Calculated properties

Calculations on the 8-formula-unit BaZrO₃ perovskite supercell with 4 Hf substituted for Zr (one quasi-random supercell, stress: none, space group: P42/mmc, pseudocubic axes: a ≤ b ≤ c) with PBEsol on r2SCAN+rVV10 geometries (remark: not checked against measurements) yield an average Born effective charge of Ba along the a axis of 2.75 e, an average Born effective charge of Ba along the b axis of 2.75 e, an average dynamical effective charge of barium in the c direction of 2.75 e, an average Born effective charge of Zr along the a axis of 6.04 e, an average Born effective charge of Zr along the b axis of 6.04 e and an average dynamical effective charge of zirconium in the c direction of 6.05 e.